Calculated properties

LDA gives a Ga(Si) center (site 2 of 2) in α-Si₃N₄ (substitution level 1/12) a unit-cell edge length a of 7.834 angstrom, a c-axis length of 5.607 angstrom, an average distance from the dopant site to its 4 nearest neighbors of 1.864 angstrom and a relative change in mean atomic volume of 2.179 %.